{"formula": "LaNi2P2", "sg": "I4/mmm, no. 139", "xc": "LDA", "D(E) averaged from about 0.2 eV below to about 0.2 eV above EF [states/eV per atom]": 0.416}
{"formula": "Ta3Al5", "sg": "Cmmm", "xc": "GGA-PBEsol", "D(E) averaged from about 0.2 eV below to about 0.2 eV above EF [states/eV per atom]": 0.485, "modulus of rigidity (Hill average) [GPa]": 76.07, "E_VRH [GPa]": 195.2, "Hill-averaged Poisson ratio": 0.283, "longitudinal acoustic velocity (polycrystalline average) [km/s]": 5.356, "speed of sound (shear waves, polycrystal) [km/s]": 2.947}
{"formula": "AuGaSSe", "sg": "P63mc, no. 186", "case": "lattice fixed to that of InGaSSe", "xc": "HSE06+D3(BJ)", "D(E) averaged from about 0.2 eV below to about 0.2 eV above EF [states/eV per atom]": 0.493}
{"formula": "NiCu2Al", "sg": "P4/mmm, no. 123", "case": "lattice fixed to that of TiCu2Al", "xc": "GGA-PBEsol", "D(E) averaged from about 0.2 eV below to about 0.2 eV above EF [states/eV per atom]": 0.468, "average vF [10⁵ m/s]": 5.274, "largest local magnetic moment (spin contribution) [μB]": 0.000, "free-carrier plasma energy averaged over all directions [eV]": 5.565, "bare in-plane plasma frequency ωp,ab [eV]": 6.206, "unscreened plasma frequency along c [eV]": 3.984}
{"formula": "FePbF6", "sg": "R-3, no. 148", "case": "lattice fixed to that of FeSnF6", "xc": "r2SCAN+rVV10", "D(E) averaged from about 0.2 eV below to about 0.2 eV above EF [states/eV per atom]": 0.132, "spin polarization P close to the Fermi level [%]": -61.98, "largest local magnetic moment (spin contribution) [μB]": 4.040}
{"formula": "Lu4C2SSe", "sg": "P-6m2, no. 187", "xc": "LDA", "D(E) averaged from about 0.2 eV below to about 0.2 eV above EF [states/eV per atom]": 0.090}
{"formula": "MgAgCu2", "sg": "I4/mmm, no. 139", "xc": "HSE", "D(E) averaged from about 0.2 eV below to about 0.2 eV above EF [states/eV per atom]": 0.246, "average vF [10⁵ m/s]": 14.26}
{"formula": "1T-platinum ditelluride", "case": "uniaxially strained by +1% along [11-20], zero transverse strain", "xc": "r²SCAN", "D(E) averaged from about 0.2 eV below to about 0.2 eV above EF [states/eV per atom]": 0.379, "average vF [10⁵ m/s]": 5.016, "total energy per atom referenced to zero strain [meV atom⁻¹]": 1.218, "axial stress under uniaxial loading (tensile positive) [GPa]": 1.473}